Calculated properties

We ran rev-vdW-DF2 on the band of the bend of OH bonded to Si (mixed with the antisymmetric Si-O stretch of OH bonded to Si; the 2nd highest in wavenumber of 3 such; one mode per cell) at the reacting site after the step (O)2Hf(NEtMe)2* + H2O → (O)2Hf(NEtMe)(OH)* + HNEtMe (earlier: Hf(NEtMe)4 binds at O-H and loses NEtMe as HNEtMe, then the grafted group loses NEtMe as HNEtMe to another O-H) on a-SiO2 (4.1 OH/nm²) (simulation cell of 1.5 nm²) (remark: such values missed their lab check in r2SCAN+rVV10; one small patch, and a learned potential made the glass; the product may have lower forms) and found that its harmonic vibrational wavenumber ν̃ is 924 cm-1.
We ran r2SCAN with semicore states on an In atom (bonded to 5 O at 2.12 to 2.20 Å) in amorphous In2O3 (defect-free, quenched sample 7) (remark: such values missed their lab check, which had only other elements; a learned potential made the glass) and found that its nuclear quadrupole interaction constant C_Q(¹¹⁵In) is 332 MHz.
We ran r2SCAN meta-GGA on Ga_Si near the SiO2/GaN polar-face interfaces (2.5 Å into the amorphous SiO2 from interface 1, the Ga face, (0001), of GaN against SiO2, at a site bonded to 4 O, Fermi level at the VBM of GaN, against α-Ga and Si) (remark: one site in one model; not checked against measurements) and found that its formation energy (q = -1) is 5.90 eV.
We ran rev-vdW-DF2 on adsorbed H2 on the aluminum-terminated (100) surface of RuAl already bearing 7.4 CH3 per square nanometer (A = 1.07 nm²) (remark: a stray imaginary mode, so a lower structure may lie near) and found that its H-H bond length of the adsorbed species is 0.75 Å.
When Ge-site Al in alpha-quartz GeO2 (μ_tot(q = 0) = 1 μB, μ_tot(q = -1) = 0 μB) is calculated with r2SCAN meta-GGA, the mass-weighted displacement ΔQ between charge states 0 and -1 is 1.82 amu^½ Å and the max. atomic displacement, 0/-1 is 0.09 Å.
We ran transition-state theory with Eckart tunneling on PW6B95-D3(BJ)//ωB97X-D3(BJ) on the exchange reaction SnCl2(g) + SiH(CH3)3(g) → SnHCl(g) + SiCl(CH3)3(g) (remark: not checked against measurements) and found that its log₁₀ of the rate coefficient in cm³ molecule⁻¹ s⁻¹ at 100 °C in the high-pressure limit is -23.3, its log₁₀ of the rate coefficient in cm³ molecule⁻¹ s⁻¹ at 200 °C in the high-pressure limit is -21.6, its log₁₀ of the rate coefficient in cm³ molecule⁻¹ s⁻¹ at 300 °C in the high-pressure limit is -20.4 and its log₁₀ of the rate coefficient in cm³ molecule⁻¹ s⁻¹ at 400 °C in the high-pressure limit is -19.5.
When a N–Si defect pair (N_O–Si_La) in A-type La2O3 (charge 0, at a 4-fold site of O, C1 but nearly Cs symmetry, atom: the defect's N, with 1 Si, 3 La and 3 O as neighbours) is calculated with r2SCAN meta-GGA, the highest local vibrational mode (LVM) frequency with only this atom allowed to move is 756 cm-1, the middle principal Einstein frequency of the atom with the rest of the lattice held fixed is 399 cm-1 and the lowest vibrational wavenumber from the single-atom partial Hessian (all other atoms frozen) is 366 cm-1.
When the reaction HfBr3* + F* + HBr(g) → HfBr4* + HF(g) at the added Hf atom (originally bonded to 6 F) on HfF4(100) with one added HfF4 unit (1.52 nm² cell) is calculated with HSE06-D3(BJ)//r2SCAN+rVV10 (remark: not checked against measurements; a state may be metastable), the reaction energy for uptake of the ligand is 0.32 eV.
When H-saturated 4H-SiC(000-1) (one H on each topmost C) after 4.1 HF/nm² of adsorption (cell area 0.98 nm²) is calculated with r2SCAN+rVV10 (remark: a rebuilt layer, which a real surface needn't reach; from a provisional projection; on the hexagonally stacked one of this polytype's two terraces), the mean Si–C back-bond ICOHP on the unmodified surface (bonds that stay intact, surface Si later lifted and bonded to 3 added F) is -7.27 eV and the ⟨ICOHP⟩ of intact Si–C back bonds after modification (lifted surface Si carrying 3 added F) is -8.05 eV.
We ran r2SCAN meta-GGA on a Ga atom (bonded to 4 O; 3.32 Å from the defect) at an O vacancy with one H 2.3 Å away (charge -1; as H on metal; the missing O was bonded to 3 Ga; the metals nearest to the vacant site are Ga at 1.0 Å, Ga at 1.7 Å, Ga at 3.0 Å, Ga at 3.5 Å and Ga at 3.6 Å) in Ga2O3 in the amorphous state (remark: such values missed their lab check; a learned potential made the glass; metals trap two of the electrons; includes a lasting rearrangement of the glass) and found that its quadrupole interaction constant C_Q of the ⁷¹Ga nucleus is 11.3 MHz and its EFG asymmetry parameter η is 0.70.
When interstitial H near the interface of Al2SiO5 on GaN(0001) (3.9 Å into the GaN from interface 1, the Ga face, (0001), of GaN against Al2SiO5, bonded to 1 N at charge +1, bonded to 3 Ga at charge -1) is calculated with r2SCAN meta-GGA (remark: one site in one model; its depth differs with its charge; the same calculation in HSE06 missed its lab check), the (+1/-1) charge transition level above the VBM of GaN is 2.23 eV.
We ran transition-state theory on r2SCAN+rVV10 on the etch step (*Si)(*SiH)2SiI + I(g) → (*SiH)2SiI2 + *Si• (I• breaking the Si-Si back bond) on Si(110) whose top-layer Si atoms each carry one H (cell area 1.25 nm²) (remark: this method missed its lab check on barriers; semilocal DFT tends to lower or remove radicals' barriers; without the halogen atom's spin-orbit coupling) and found that its base-10 logarithm of the forward rate per unoccupied site in s⁻¹, from the gas at 1 Torr, 250 °C is 2.1 and its base-10 logarithm of the forward rate per unoccupied site in s⁻¹, from the gas at 1 Torr, 600 °C is 3.1.
When a W–vacancy defect pair (W_Hf–V_Zr) in ordered Hf0.5Zr0.5O2 (Pc, no. 7) (polar orthorhombic phase, Hf and Zr in alternate (001) planes, charge -1, spin 1/2, about C1 symmetry, nucleus: Hf with 7 O at 2.01 to 2.29 Å, 2.12 Å from the atom with the most spin) is calculated with DD-PBE0 on HSE06 geometries (remark: this charge is never the stable one; the isotropic part lacks core polarization), the A_iso(¹⁷⁷Hf) is -22.0 MHz and the ¹⁷⁷Hf anisotropic hyperfine parameter b (A∥ = a + 2b) is -0.67 MHz.
We ran LAK on r2SCAN geometries on an H atom (neighbours Zn at 1.60 Å (which has 3 O), Zn at 1.76 Å (4 O); nearest O at 2.47 and 2.49 Å) at an O vacancy holding one H (charge -1; as H on metal; the missing O was bonded to 1 Ga and 2 Zn; nearest metals Zn at 1.3 Å, Zn at 2.0 Å, Ga at 2.7 Å, Ga at 3.2 Å and Ga at 3.4 Å) in a-GaZnO (Ga:Zn = 1:2) (remark: such values missed their lab check, which had only other elements; a learned potential made the glass; metals trap two of the electrons, and in HSE06 such forms are almost never as stable as charge +1) and found that its ²H C_Q is 0.052 MHz and its EFG asymmetry parameter η is 0.86.
When an O atom (bonded to O, and to O of the surface) of intact adsorbed O3 on pristine monoclinic HfO2(001) (at a coverage of 0.95/nm²) is calculated with r2SCAN on r2SCAN+rVV10 geometries (remark: the surface is metastable, as it has a lower form; at best metastable, as a reacted form is lower; a bond of the surface opens; less sure, as electrons probably drifted into a level that the hole pulls down), the q_Bader(O) with the core hole (hole charge included) is 0.04 e and the adsorbate Bader electron gain in the core-hole state (overstates charge transfer) is 0.59.
When zinc impurity atoms dissolved in ZrC (Fm-3m, no. 225) (chemical-potential range limited by precipitation of the pure elements or by vacancies forming spontaneously, without other compounds as competing phases) is calculated with PBEsol on r2SCAN geometries (remark: not checked against measurements), the Q_int (equilibrium, Zr-rich, from the most stable site) is 5.24 eV and the Q_int (equilibrium, C-rich, from the most stable site) is 4.27 eV.
When vacancy-mediated migration of Na in Mo3Si (Pm-3n, no. 223) (substitutional on the Mo site, paired with V_Mo) is calculated with RPBE on r2SCAN geometries (remark: not checked against measurements; activation energies built on it missed their lab check), the migration energy along [010] is 3.36 eV, the upper limit on the migration energy for diffusion in all three dimensions is 3.65 eV and the maximum saddle-point energy of the dopant-moving jumps, with the lowest dopant–vacancy pair as zero is 3.36 eV.
When an O vacancy with added F (charge +1; 1.0 Å into the amorphous InGaZn4O7 from the interface; nearest its centre are F at 0.0 Å, In at 2.1 Å and In at 2.1 Å) in a stack of a-Al2O3/a-InGaZn4O7 stack is calculated with PBEsol on HSE06 geometries (remark: atoms' shifts narrowly missed their lab check; one small model of the interface; includes a wider rearrangement of the stack), the defect-induced initial-state O 1s CLS of a single atom at 3.6 Å from the centre of the defect is 0.05 eV, the defect-induced initial-state Al 2p CLS of a single atom at 3.6 Å from the centre of the defect is -0.16 eV and the defect-induced initial-state O 1s CLS of a single atom at 3.7 Å from the centre of the defect is 0.15 eV.
When gaseous Rh(allyl)(CO)3 (name: (allyl)tricarbonylrhodium) is calculated with G0W0@ωB97X-D3(BJ)//ωB97X-D3(BJ) (remark: not checked against measurements), the binding energy of occupied level 7, counted from the highest, with levels of like energy grouped is 13.4 eV, the binding energy of occupied level 8, counted from the highest, with levels of like energy grouped is 13.9 eV, the binding energy of occupied level 9, counted from the highest, with levels of like energy grouped is 14.9 eV, the binding energy of occupied level 10, counted from the highest, with levels of like energy grouped is 15.2 eV, the binding energy of occupied level 11, counted from the highest, with levels of like energy grouped is 15.7 eV and the binding energy of occupied level 12, counted from the highest, with levels of like energy grouped is 15.9 eV.
When a surface Co atom (bonded to 9 Co, and to N of the adsorbate; 0.2 Å above the adsorbate-free surface's top heavy atom) beside intact adsorbed NF3 on clean Co(0001) (at a coverage of 1.19/nm²) is calculated with RPBE ΔSCF on r2SCAN+rVV10 geometries (remark: its lab check passed, but had no case like this; its calibration, in a metal, may not carry over; at best metastable, as a reacted form is lower; about the mean of a spin-split line), the Co 2p3/2 core-level binding energy relative to EF (calibrated against one experimental peak) is 778.19 eV.
We ran RPBE + transition-state theory with a kT/h prefactor on a Ge dangling bond (backed by three Ge) near the interface of Al2O3 on Ge(001) (0.6 Å into the Ge from interface 2, the lower (001) face of Ge against Al2O3, total charge 0, reaction: among the atoms of Ge• + HCl, a step that breaks O-Al, Al-Cl, O-H and Al-Cl and forms Ge-Cl, Ge-H and Al-O) (remark: one path at one site in one model; a more direct path may be much lower; more than one step, with one saddle converged; not checked against measurements) and found that its order of magnitude, log10(k/s⁻¹), of the forward rate with zero-point vibrational energy correction at 125 °C is -19.3, its order of magnitude, log10(k/s⁻¹), of the forward rate with zero-point vibrational energy correction at 400 °C is -5.9, its base-10 logarithm of the reverse rate constant (s⁻¹) including zero-point energy at 125 °C is 4.3 and its base-10 logarithm of the reverse rate constant (s⁻¹) including zero-point energy at 400 °C is 8.0.
When the short-circuited W(110)/Pca2_1-Hf0.5Zr0.5O2(001)/W(110) heterostructure (8 cation planes thick, ordered alloy, bcc W strained to fit the film, abrupt single-domain model, polarization counted from cubic fluorite, with V in place of all the outermost cations and 1/2 O added for each outermost cation at its top interface, polarized toward the top interface) is calculated with RPBE on r2SCAN+rVV10 geometries (remark: the same calculation in HSE06 missed its lab check; sensitive to spin), the EC − EF at the interface that the polarisation points away from is 1.42 eV, the electron injection barrier at the electrode to which the polarization points is 2.28 eV, the Φp (P pointing away from the interface) is 2.76 eV and the Φp (P pointing toward the interface) is 1.89 eV.
We ran PBEsol ΔSCF on r2SCAN+rVV10 geometries on a C atom (bonded to 3 H and O; one of 4 alike) of intact adsorbed Ti(OMe)4 on Ir(111) with a quarter monolayer of O adsorbed at fcc hollows in a (2×2) pattern (at a coverage of 0.98/nm²) (remark: its lab check passed, but had no case like this; a bond of the surface opens) and found that its C 1s core-level binding energy relative to EF (calibrated against one experimental peak) is 285.24 eV.
We ran TASK on C_Si near the interface of 4H-SiC(11-20) capped with nitrided SiO2 (2.3 Å into 4H-SiC from interface 1, site bonded to 3 C + 1 N) (remark: one site in one model; one charge is only metastable; the same calculation in HSE06 missed its lab check) and found that its defect level (+1/0) above EV of 4H-SiC is -0.50 eV and its defect level (-1/-2) above EV of 4H-SiC is 3.07 eV.
We ran rev-vdW-DF2 on atomic Cl adsorbed on Si-terminated PtSi(011) (axes b < a < c) precovered with 4.4 PF3 per nm² (1.58 nm² cell) (remark: the layer has a lower arrangement that the search missed; the search may have missed a lower arrangement of the layer) and found that its shortest Cl–Si bond length between adsorbate and surface is 2.12 Å.
We ran r2SCAN+rVV10 on the reaction C=C + HCl → C(Cl)-CH of one molecule with one C=C bond in C96H54 model of a-C:H at 36 at% H (at a typical 1.36 Å C=C bond, attacked C bonded to 3 C, the other C bonded to 3 C at 117° and 117° to the bond) (remark: the glass is a bond-switching model) and found that its ZPE correction to ΔE_rxn (relative to the separated gas molecule and glass) is 0.20 eV.
We ran r2SCAN+rVV10 on the band of the O-H stretch of hydrogen-bonded OH bonded to two Al (the higher in wavenumber of 2 such; one mode per cell) at the reacting site after the step O-H* + O-HfCl3* → (O)2HfCl2* + HCl (earlier: HfCl4 binds at O-H and loses Cl as HCl) on hydroxylated α-Al2O3(0001), with 15.3 bridging OH per nm² (1.4 nm² cell) (remark: such values missed their lab check in r2SCAN+rVV10; the product may have lower forms) and found that its harmonic vibrational wavenumber ν̃ is 3657 cm-1 and its harmonic frequency of the deuterated isotopologue (D replacing H) is 2663 cm-1.
We ran ωB97M-V/C-PCM//B3LYP-D4 on the oxidation of the Si-Si linkage in SiH(SiH3)2-SiH3 (a molecular model of silicon) in aqueous media with H2O2 as the oxidant (with 4 extra water molecules treated explicitly, 1 mol L⁻¹ etchant, oxidation via a multistep mechanism) (remark: this method missed its lab check) and found that its Gibbs free energy barrier at 25 °C (largest rise from the reactants or any preceding minimum) is 144.7 kJ/mol and its common logarithm of the transition-state theory (TST) rate per bond per second in 1 molar etchant at 25 °C is -12.6.
When the ligand transfer F* + TiCl4 → Cl* + TiFCl3, which hands Cl to a top Ga atom (originally bonded to 3 N and 3 F) on GaN(0001) with 75 % F coverage relative to top-layer Ga (cell area 1.40 nm²) is calculated with rev-vdW-DF2//r2SCAN+rVV10 (remark: not checked against measurements; the polar slab has an unscreened field), the energy of reaction from isolated reactants to desorbed products, with the surface in its most stable structure found is -0.67 eV.
When a lone Al adatom on biaxially stretched single-layer MoS2 (3% tensile strain) is calculated with transition-state theory on PBEsol with r2SCAN+rVV10's prefactor (remark: the same calculation in r2SCAN+rVV10 missed its lab check on barriers), the hopping rate per path in the easiest direction at 25 °C is 3.2e+07 s⁻¹, the hopping rate per path in the easiest direction at 100 °C is 3.4e+08 s⁻¹, the hopping rate per path in the easiest direction at 250 °C is 5.1e+09 s⁻¹ and the hopping rate per path in the easiest direction at 400 °C is 2.3e+10 s⁻¹.
We ran r2SCAN+rVV10 on a short-circuited TaC(110)/Hf0.5Zr0.5O2(001)/TaC(110) capacitor with a ferroelectric Pca2_1 film (8 cation planes thick, ordered alloy, rock-salt TaC strained to fit the film, abrupt single-domain model, polarization counted from cubic fluorite, at the interface that the polarization points toward) (remark: not checked against measurements; the film reconstructed here) and found that its density of atomic contacts across the interface between film-side Hf and electrode-side Ta is 13.9 per nm², its minimum distance between Hf in the film and Ta in the electrode is 3.04 Å and its ⟨d⟩ of Hf(film)–Ta(electrode) contacts is 3.32 Å.
When the transition state of the gas-phase protolysis YCp3 + CH3OH → Y(CH3O)Cp2 + CpH (reaction path with spin multiplicity 1) is calculated with ωB97X-D3(BJ), the imaginary frequency magnitude is 1109 cm-1 and the overall charge on the first reactant's atoms by Hirshfeld (stockholder) partitioning is 0.09 e.